Within r²SCAN, a substitutional vanadium impurity at the titanium site in LiNbO3-type MgTiO3 (1 out of 8) is found to have a net spin magnetization integrated over the cell of 0.999 μ_B and a maximum local spin moment of 0.972 μ_B.
A substitutional carbon impurity at the nitrogen site (6-fold site) in ZnHfN2 [P3m1] (1 out of 18) was studied in DD-RSH-CAM (remark: doubtful: the run may have ended in a false, metastable or unconverged electronic or spin state), where its computed largest energy gap near the Fermi level equals 2.938 eV, its computed E_gap (HOMO-LUMO) equals 0.000 eV, its net spin magnetization integrated over the cell equals 0.500 μ_B and its maximum local spin moment equals 0.135 μ_B.